Calculated properties

formula, space group, system, theory, mean distance to the nearest neighbour [Å], distance between the film's outermost nuclei [Å], shortest distance between two atoms [Å]
TiTaW(11-20), P3m1, 4.5 Å film, DFT (r2SCAN), 2.564, 2.174, 2.560
Sn2Se3, R-3c, "(10-11) surface, 5.8 Å film", DFT (PBEsol), 2.606, 4.266, 2.518
L21 NbCo2Ga(110), -, 6.2 Å film, DFT (PBEsol), 2.457, 4.306, 2.404
MgSc2Au2(100), P4/mbm, 19.1 Å film, DFT (r2SCAN), 2.802, 17.57, 2.741
Y2ScRh3, P4/mmm, "(101) surface, 9.4 Å film", DFT (r2SCAN), 2.709, 8.159, 2.563
AuCu2Zn(110), Pmm2, 10.8 Å film, DFT (r2SCAN), 2.542, 8.963, 2.482
TlNO2, P3121, "(10-10) surface, 6.4 Å film", hybrid DFT (HSE06), 1.623, 5.905, 1.229
Mg4CuZn(100), I422, 13.1 Å film, DFT (r2SCAN), 2.677, 11.69, 2.576